{"formula": "individual platinum atom adsorbed on the (100) surface of copper under an equibiaxial compressive strain of 3%", "xc": "transition-state theory on r2SCAN+rVV10", "remark": "not checked against measurements; the prefactor is assumed, and may be tenfold off", "exchange frequency per pathway with a surface atom at 25 °C [s⁻¹]": 1.1e-05, "exchange frequency per pathway with a surface atom at 100 °C [s⁻¹]": 0.034, "exchange frequency per pathway with a surface atom at 250 °C [s⁻¹]": 320, "exchange frequency per pathway with a surface atom at 400 °C [s⁻¹]": 51000}
{"formula": "beta-gallia", "sg": "C2/m", "case": "point defect Ca_Ga, q = 0, S = 1/2, 6-fold coordinated Ga site with a mean O–Ga distance of 2.00 Å, approximate C1 symmetry", "xc": "HSE06 hybrid DFT", "total spin population on the Ca atoms [electrons]": 0.00, "total spin population on the Ga atoms [electrons]": -0.01, "total spin population on the O atoms [electrons]": 1.02}
{"formula": "amorphous In-Ga oxide (In:Ga = 2:1)", "case": "O atom (of a hydroxyl; neighbours In at 2.13 Å (which has 6 O), In at 2.29 Å (6 O), In at 2.31 Å (5 O); H at 0.989 Å; 0.99 Å from the defect) at interstitial H (charge +1; as a hydroxyl; nearest metals In at 2.3 Å, In at 2.6 Å, In at 2.7 Å, In at 2.7 Å and Ga at 3.0 Å)", "xc": "r2SCAN meta-GGA", "remark": "such values missed their lab check; a learned potential made the glass; the sign means little, as η is near 1", "¹⁷O C_Q [MHz]": -4.18, "electric field gradient asymmetry parameter": 0.96}
{"formula": "the reaction Ir(Cp)* + O* → Ir(cyclo[CCHCHCHCH])* + OH* on Ir(100)", "xc": "harmonic transition-state theory on rev-vdW-DF2", "remark": "this method missed its lab check on barriers; an adsorbate's ring lies on the surface, and has nearly left its metal", "log10 of the backward rate constant in site⁻¹ s⁻¹ at 300 °C and unit coverages": 2.6}
{"formula": "CuAl", "sg": "C2/m", "case": "F at a vacancy of Cu near Cu on Al's site, in place of one Al atom on the 2d site, with β = 125°", "xc": "PBEsol + defect scattering theory", "remark": "not checked against measurements; another form has nearly the same energy", "orientationally averaged specific residual resistivity (dilute limit) [μΩ cm per at.%]": 19.6}
{"formula": "anatase titania", "sg": "I4_1/amd", "case": "point defect Co_Ti, charge -1, spin 2, about Cs symmetry, nucleus: Ti with 6 O at 1.92 to 1.99 Å, 3.7 Å from the atom with the most spin", "xc": "DD-PBE0 on HSE06 geometries", "remark": "hardly checked against measurements for such a metal", "isotropic hyperfine parameter a for ⁴⁷Ti [MHz]": -1.15, "dipolar hyperfine constant T for ⁴⁷Ti (A∥ = a_iso + 2T) [MHz]": -0.33}
{"formula": "a-InGaZnO4 (cooling rate 3 K/ps)", "case": "12 O atoms (those within 4 Å of the defect) at an O vacancy (charge 0; the missing O was bonded to 1 In, 1 Ga and 1 Zn; nearest metals Zn at 1.5 Å, In at 1.6 Å, Ga at 2.6 Å, Ga at 3.3 Å and In at 3.7 Å)", "xc": "r2SCAN meta-GGA", "remark": "not checked against measurements; a learned potential made the glass", "mean O 1s ΔBE (initial state, same atoms, defective minus defect-free) [eV]": -0.14}
{"formula": "bare CoSi2(111), ending in a Si-Co-Si trilayer", "case": "surface Co atom (bonded to 7 Si, and to I of the adsorbate; 0.5 Å below the adsorbate-free surface's top heavy atom; one of 2 alike) beside intact adsorbed HfI4, coverage 0.91 per nm²", "xc": "r2SCAN+rVV10", "remark": "at best metastable, as a reacted form is lower", "smallest bonded Co–Si distance [angstrom]": 2.25, "largest bond length d(Co–Si) [angstrom]": 2.40, "surface–adsorbate Co–I bond length [angstrom]": 2.69}
{"formula": "pristine (0001) facet of Ti", "case": "ordered monolayer of the amine C10H6F17N (R-NH2 → RNH2*, R = 1H,1H,2H,2H-perfluorodecyl), 3.37 molecules per square nanometre, with 1 in the computational cell", "xc": "r2SCAN+rVV10 on rev-vdW-DF2 geometries", "remark": "this kind of calculation missed its lab check; r2SCAN+rVV10's magnetism here may be an artefact; such changes were mostly too negative; without spin, though the layer may be magnetic", "work function shift relative to the uncoated surface [eV]": -1.45}
{"formula": "alpha-aluminum trifluoride", "case": "point defect Au_i, μi = μi(pure element) for every species", "xc": "HSE06 hybrid DFT", "remark": "a lower state may be missing; not checked against measurements", "formation energy with the Fermi level at midgap [eV]": 5.08, "ground-state defect charge for EF − EV = Eg/2 [e]": 1, "defect formation energy ΔHD,q (q = +2, EF = EV) [eV]": -2.13, "defect formation energy ΔHD,q (q = +1, EF = EV) [eV]": -0.19, "defect formation energy ΔHD,q (q = -1, EF = EV) [eV]": 14.36}
{"formula": "the reaction MoH2Cp2* → MoHCp2* + H* on Mo(110) precovered with 10.3 CO per nm²", "case": "1.75 nm² cell", "xc": "harmonic transition-state theory on rev-vdW-DF2", "remark": "this method missed its lab check on clean surfaces' barriers; an adsorbate's ring lies on the surface, and has nearly left its metal; an adsorbed state may be short-lived; may be too fast, as any rise to the separated fragments isn't counted", "base-10 logarithm of the forward reaction rate constant in s⁻¹ at 200 °C": 3.5, "base-10 logarithm of the forward reaction rate constant in s⁻¹ at 300 °C": 5.1, "base-10 logarithm of the forward reaction rate constant in s⁻¹ at 400 °C": 6.2}
{"formula": "α-cristobalite SiO2(101) with 4.9 single silanols per nm²", "case": "band of the Mo-O stretch of OH bonded to Mo (one mode per cell) at the reacting site before the step O-MoCl3(OH)* + H2O → O-MoCl2(OH)2* + HCl (earlier: MoCl5 binds at O-H and loses Cl as HCl, then H2O replaces the grafted group's Cl with OH, releasing HCl), 1.6 nm² cell", "xc": "DFT (PBEsol)", "bond length averaged over the stretching bonds [angstrom]": 1.850}
{"formula": "a-In–Ga–Zn–O with cation ratio In:Ga:Zn = 5:1:6", "case": "O atom (bonded to 2 In and 2 Zn at 1.95 to 2.16 Å), melt-quench model no. 6, without defects", "xc": "LAK on r2SCAN geometries", "remark": "such values missed their lab check; a learned potential made the glass", "¹⁷O C_Q [MHz]": 1.72}
{"formula": "gallium zinc oxide (amorphous, 2 Ga per 1 Zn)", "case": "Zn atom (bonded to 4 O and 1 H; to 4 O without the defect; 2.10 Å from the defect) at interstitial H (charge -1; as H on metal; nearest metals Ga at 1.6 Å, Zn at 2.1 Å, Zn at 2.8 Å, Ga at 2.9 Å and Zn at 3.5 Å)", "xc": "HSE06 on r2SCAN geometries", "remark": "such values missed their lab check; a learned potential made the glass; usually not the lowest form at this charge; includes a lasting rearrangement of the glass", "⁶⁷Zn quadrupolar coupling constant C_Q [MHz]": 38.9}
{"formula": "SiH2Cl2* → SiH2Cl* + Cl*, Co/Si-terminated CoSi(100), 3.2 Me-amd nm⁻² precoverage", "case": "1.56 nm² cell, Me-amd: N,N'-dimethylacetamidinate", "xc": "RPBE//rev-vdW-DF2", "remark": "the layer has a lower arrangement that the search missed; any barrier to entering the layer is left out", "transition-state energy referenced to the vapor-phase reactant [eV]": 2.14}
{"formula": "WF6 on a-Si3N4 with 4.3 F and 4.3 NH per nm²", "case": "molecular adsorption, coverage 0.86 nm⁻²", "xc": "r2SCAN+rVV10", "remark": "one small patch, and a learned potential made the glass; the surface is metastable, as it has a lower form; at best metastable, as a reacted form is lower in r2SCAN+rVV10", "adsorbate charge state from Bader charge analysis (net charge, electron gain negative) [e]": -0.26, "E_vac(after adsorption) − E_vac(before adsorption) [eV]": 1.08}